At the r2SCAN level, β-Ge2Mo in I4/mmm, tetragonal shows a lattice constant a of 3.319 Å, a lattice constant c of 8.190 Å, a density of 8.877 g/cm³, a mean distance to the nearest neighbour of 2.663 Å, a shortest distance from Ge to its first shell of neighbours of 2.648 Å and a longest distance from Ge to its first shell of neighbours of 2.771 Å. Measurements on it find a = 3.313, c = 8.195 Å (β, X-ray diffraction) and a density of 8.91 g/cm³ (β, MoSi2 type, calculated from X-ray cell).